First-principles data

Crystal, Space group, Functional, Computed band gap [eV]
ZrPtS₄, P2/m, LDA (VWN), 0.48
Pb2TiSnO6, P4/mmm, AM05, 1.83